- free-standing (100) slab of tetragonal (P42/nmc) ZrO2 with 8 cation layers, indices based on a 3.6 × 3.6 × 5.2 Å unit cell, 2×1 in-plane supercell, no adsorbates: r2SCAN+rVV10 (remark: not checked against measurements; it may have no barrier to the lower form; only metastable) out-of-plane distance between metal-ion layers 7 and 8, numbered from the termination with the higher vacuum level 1.506 Å